Q: What does rev-vdW-DF2 give for Al(N(CH3)2)3 adsorbed on Al-terminated θ-CuAl2(001) precovered with 8.2 Cl per nm² (1.83 nm² cell) (remark: this method missed its lab check on clean surfaces; the surface itself rearranges)?
A: The adsorption energy E_ads (negative = bound) is -0.73 eV.

Task: estimate the r2SCAN+rVV10//rev-vdW-DF2 result for Cl* on Si-terminated Mo3Si(110) with CO* preadsorbed at a coverage of 3.0 nm⁻² (1.35 nm² cell) (remark: the same calculation in rev-vdW-DF2 missed its lab check on clean surfaces).
Answer: adsorption energy E_ads (negative = bound) -3.40 eV and shift in adsorption energy vs. the clean surface (positive if weaker) -0.05 eV

Q: What does HSE06-D3//r2SCAN+rVV10 give for C2H6 adsorbed on chlorinated rutile TiO2(110), with 2.6 terminal Cl and 2.6 bridging Cl per nm² (coverage 0.87 per nm², intact) (remark: not checked against measurements; depends on the slab's thickness)?
A: The adsorption energy (negative if bound) is -0.53 eV.

Task: estimate the rev-vdW-DF2 result for adsorbed Si3H8 on NiSi(111) (mixed Ni/Si termination, PF3 precoverage 2.6 nm⁻²) (1.16 nm² cell) (remark: this method missed its lab check on clean surfaces; an adsorbed state may be short-lived).
Answer: adsorption energy E_ads (negative = bound) -0.49 eV and shift in adsorption energy vs. the clean surface (positive if weaker) 0.11 eV

Q: What does optB88-vdW//rev-vdW-DF2 give for CH3CH2I(ads) on Mo(110) with an initial acetylacetonate coverage of 2.3 per nm² (1.75 nm² cell, acac: acetylacetonate) (remark: the same calculation in rev-vdW-DF2 missed its lab check on clean surfaces; the layer has a lower arrangement that the search missed)?
A: The adsorption energy E_ads (negative = bound) is -1.09 eV.

Q: What does r2SCAN+rVV10 give for SiMe3Cl adsorbed on bare α-Al2O3(1-102) (coverage 0.82 per nm², intact) (remark: not checked against measurements; at best metastable, as a reacted form is lower in r2SCAN+rVV10)?
A: The adsorption energy (negative if bound) is -0.91 eV.

Q: What does HSE06-D3//r2SCAN+rVV10 give for CO2 on hydroxylated w-ZnO(0001) with 5.6 bridge-bonded OH per nm² (coverage 0.92 per nm², intact) (remark: not checked against measurements; the slab has an unscreened polarization field; a bond of the surface opens)?
A: The adsorption energy (negative if bound) is -1.74 eV.

Task: estimate the RPBE//rev-vdW-DF2 result for CH3OH on Ru(10-15) with 1.2 chd nm⁻² preadsorbed (1.69 nm² cell, chd: 1,3-cyclohexadiene) (remark: the same calculation in rev-vdW-DF2 missed its lab check on clean surfaces).
Answer: adsorption energy E_ads (negative = bound) -0.14 eV

Task: estimate the HSE06-D3//r2SCAN+rVV10 result for CO adsorbed on bare InAs(110) (coverage 0.64 per nm², intact) (remark: the same calculation in r2SCAN+rVV10 missed its lab check).
Answer: adsorption energy (negative if bound) -0.36 eV

Task: estimate the r2SCAN+rVV10 result for RuCp2 adsorbed on bare WC(0001), ending in W (coverage 1.14 per nm², intact) (remark: this method missed its lab check; partly dissociated, with a bond stretched by over 18%).
Answer: adsorption energy (negative if bound) -3.49 eV

Task: estimate the rev-vdW-DF2 result for CH3 adsorbed on the Mo-precovered (19.4 nm⁻²), Si-terminated (112) surface of tetragonal MoSi2 (1.24 nm² cell) (remark: this method missed its lab check on clean surfaces; the surface itself rearranges; the layer rearranges into a lower form than its reference).
Answer: adsorption energy E_ads (negative = bound) -3.08 eV and shift in adsorption energy vs. the clean surface (positive if weaker) -0.24 eV

Q: What does rev-vdW-DF2 give for SiH3N(CH3)2 adsorbed on Si-terminated CoSi2(111) precovered with 9.0 Cl per nm² (1.12 nm² cell) (remark: this method missed its lab check on clean surfaces; the surface itself rearranges; may include a further rebuilding of the surface)?
A: The adsorption energy E_ads (negative = bound) is -0.41 eV.

Task: estimate the rev-vdW-DF2 result for Cl* on Al/Ni-terminated NiAl(110) with 7.5 CH3* per nm² (0.94 nm² cell) (remark: this method missed its lab check on clean surfaces; the layer has a lower arrangement that the search missed).
Answer: adsorption energy E_ads (negative = bound) -3.72 eV and shift in adsorption energy vs. the clean surface (positive if weaker) -0.40 eV

Task: estimate the rev-vdW-DF2 result for CH3OH adsorbed on Ir(211) precovered with 1.6 (MeCp) per nm² (1.82 nm² cell) (remark: this method missed its lab check on clean surfaces).
Answer: adsorption energy E_ads (negative = bound) -0.79 eV

Q: What does RPBE//rev-vdW-DF2 give for adsorbed SiH3N(CH3)2 on CoSi(100) (mixed Co/Si termination, CO precoverage 3.4 nm⁻²) (1.17 nm² cell) (remark: the same calculation in rev-vdW-DF2 missed its lab check on clean surfaces; an adsorbed state may be short-lived; it may split as it lands)?
A: The adsorption energy E_ads (negative = bound) is -0.85 eV.

Task: estimate the rev-vdW-DF2//r2SCAN+rVV10 result for WF6 adsorbed on bare monoclinic ZrO2(001) (coverage 0.93 per nm², intact) (remark: not checked against measurements; the surface is metastable, as it has a lower form; at best metastable, as a reacted form is lower in r2SCAN+rVV10; a bond of the surface opens).
Answer: adsorption energy (negative if bound) -2.79 eV

Task: estimate the vdW-DF2 result for SiH3(NiPr2) adsorbed on W(110)-(2×1)-O with 0.5 ML O in threefold hollows (coverage 0.88 per nm², intact) (remark: not checked against measurements; at best metastable, as a reacted form is lower in r2SCAN+rVV10).
Answer: adsorption energy (negative if bound) -0.78 eV

Q: What does r2SCAN+rVV10//rev-vdW-DF2 give for Al(CH3)2Cl adsorbed on the Cp-precovered, Al/Sc-terminated Al3Sc(111) surface (3.0 Cp/nm²) (2.03 nm² cell) (remark: the same calculation in rev-vdW-DF2 missed its lab check on clean surfaces; the surface itself rearranges; may include a further rebuilding of the surface)?
A: The adsorption energy E_ads (negative = bound) is -0.93 eV.

Q: What does rev-vdW-DF2 give for SiH4 adsorbed on Si-terminated C54-TiSi2(111) precovered with 3.9 (Cp) per nm² (1.82 nm² cell) (remark: this method missed its lab check on clean surfaces; the layer has a lower arrangement that the search missed)?
A: The adsorption energy E_ads (negative = bound) is -0.27 eV.

Task: estimate the RPBE-D3//r2SCAN+rVV10 result for atomic H adsorbed on amorphous Si3N4 with 4.3 NH2 and 4.3 NH per nm² (coverage 0.86 per nm²) (remark: not checked against measurements; a self-trapped state could be lower; one small patch, and a learned potential made the glass; the surface is metastable, as it has a lower form).
Answer: adsorption energy (negative if bound) -0.33 eV and adsorption energy referenced to half a gas-phase H2 molecule 1.96 eV

Task: estimate the r2SCAN+rVV10 result for acetic acid adsorbed on hydroxylated tetragonal SrTiO3(001), SrO-ended, with 3.3 OH that bridge two Sr and 3.3 lattice OH per nm² (coverage 0.83 per nm², intact) (remark: not checked against measurements; the real surface's reconstruction is left out; the surface is metastable, as it has a lower form; at best metastable, as a reacted form is lower in r2SCAN+rVV10; a bond of the surface opens).
Answer: adsorption energy (negative if bound) -1.39 eV

Task: estimate the RPBE//rev-vdW-DF2 result for Al(CH3)2Cl adsorbed on Al-terminated RuAl(100) precovered with 1.9 dmbd per nm² (1.61 nm² cell, dmbd: 2,3-dimethylbutadiene) (remark: the same calculation in rev-vdW-DF2 missed its lab check on clean surfaces).
Answer: adsorption energy E_ads (negative = bound) -0.04 eV

Q: What does RPBE//rev-vdW-DF2 give for SiH3Cl adsorbed on Ni-terminated δ-Ni2Si(100) (axes b < a < c) precovered with 5.7 Cl per nm² (1.05 nm² cell) (remark: the same calculation in rev-vdW-DF2 missed its lab check on clean surfaces; the layer rearranges into a higher form than its reference, and a lower one may exist)?
A: The adsorption energy E_ads (negative = bound) is -0.45 eV.

Task: estimate the HSE06-D3//r2SCAN+rVV10 result for W(CO)6 adsorbed on Si(110), with one H on each top Si atom (coverage 0.80 per nm², intact) (remark: not checked against measurements).
Answer: adsorption energy (negative if bound) -0.44 eV

Task: estimate the rev-vdW-DF2//r2SCAN+rVV10 result for SiMe3(NMe2) adsorbed on GaAs(110), with one OH on each top Ga and one H on each top As (coverage 0.74 per nm², intact) (remark: not checked against measurements; the surface is metastable, as it has a lower form; at best metastable, as a reacted form is lower in r2SCAN+rVV10).
Answer: adsorption energy (negative if bound) -0.69 eV

Q: What does optB88-vdW//rev-vdW-DF2 give for NiCp(NO) adsorbed on Si-terminated NiSi2(111) precovered with 15.6 Ni per nm² (1.15 nm² cell) (remark: the same calculation in rev-vdW-DF2 missed its lab check on clean surfaces)?
A: The adsorption energy E_ads (negative = bound) is -2.44 eV.

Q: What does HSE06-D3//r2SCAN+rVV10 give for hexafluoroacetylacetone (enol) adsorbed on Ge(100)-(2×1), with one OH and one H on each dimer, and every OH on the same side of the row (coverage 0.78 per nm², intact) (remark: not checked against measurements; at best metastable, as a reacted form is lower in r2SCAN+rVV10)?
A: The adsorption energy (negative if bound) is -0.61 eV.

Task: estimate the HSE06-D3//r2SCAN+rVV10 result for Si2H6 adsorbed at the bare (110) facet of In0.5Ga0.5As (coverage 0.69 per nm², intact) (remark: the same calculation in r2SCAN+rVV10 missed its lab check; the alloy is an ordered stand-in).
Answer: adsorption energy (negative if bound) -0.80 eV

Q: What does r2SCAN+rVV10 give for MoO2Cl2 adsorbed on GaN(0001), with three F for every four top Ga atoms (coverage 0.95 per nm², intact) (remark: not checked against measurements; the slab has an unscreened polarization field; a bond of the surface opens)?
A: The adsorption energy (negative if bound) is -2.23 eV.

Task: estimate the r2SCAN+rVV10 result for HNMe2 adsorbed on bare Cu(110) (coverage 0.93 per nm², intact) (remark: this method missed its lab check).
Answer: adsorption energy (negative if bound) -1.30 eV

Q: What does optB88-vdW//rev-vdW-DF2 give for CO adsorbed on silicon-terminated RhSi(011) with the MnP structure (lattice axes b < a < c) and a precoverage of 6.3 Cl per nm² (1.58 nm² cell) (remark: the same calculation in rev-vdW-DF2 missed its lab check on clean surfaces)?
A: The adsorption energy E_ads (negative = bound) is -1.45 eV and the shift in adsorption energy vs. the clean surface (positive if weaker) is -0.22 eV.

Q: What does RPBE//rev-vdW-DF2 give for Rh(MeCp)(chd) adsorbed on Rh(111) precovered with 7.6 CO per nm² (1.57 nm² cell, chd: 1,3-cyclohexadiene) (remark: the same calculation in rev-vdW-DF2 missed its lab check on clean surfaces)?
A: The adsorption energy E_ads (negative = bound) is 0.84 eV and the shift in adsorption energy vs. the clean surface (positive if weaker) is 0.33 eV.